DFT results

At the r2SCAN meta-GGA level, LaMg2Pd in Cmcm, No. 63 shows a Fermi velocity of 4.06 10⁵ m/s.
At the r2SCAN meta-GGA level, Ni20P6Ti3 in R3m, No. 160 shows a Fermi velocity of 1.10 10⁵ m/s.
At the r2SCAN meta-GGA level, Y3Pd8Sb4 in Fm-3m shows a Fermi velocity of 2.53 10⁵ m/s.
According to r2SCAN meta-GGA, Ru6ThY2 in R-3m, No. 166 has a Fermi velocity of 2.35 10⁵ m/s.
According to r2SCAN meta-GGA, B2Ru2Th in Fddd, No. 70 has a Fermi velocity of 4.90 10⁵ m/s.
According to r2SCAN meta-GGA, full-Heusler GaNi2Zr has a Fermi velocity of 3.48 10⁵ m/s.
According to r2SCAN meta-GGA, Pd9Sb9Ti7 in P-4n2, No. 118 has a Fermi velocity of 1.28 10⁵ m/s.
At the r2SCAN meta-GGA level, D019 ZrNi3 in P63/mmc shows a Fermi velocity of 2.66 10⁵ m/s.
According to r2SCAN meta-GGA, Sc6Ni7Ga16 in Fm-3m has a Fermi velocity of 2.30 10⁵ m/s.
At the r2SCAN meta-GGA level, Os2Th in Fd-3m, No. 227 shows a Fermi velocity of 2.47 10⁵ m/s.